r2SCAN predicts that Ca5Rh in C2/m has a volume per atom of 34.6 Å³/atom.

r2SCAN gives Sc4Ag3Ga in R-3m a volume per atom of 19.7 Å³/atom.

r2SCAN+U gives Pb3Mn2PaO9 in P-3m1 a volume per atom of 13.4 Å³/atom.

r2SCAN gives IrCu3 in P4/nmm a volume per atom of 12.3 Å³/atom.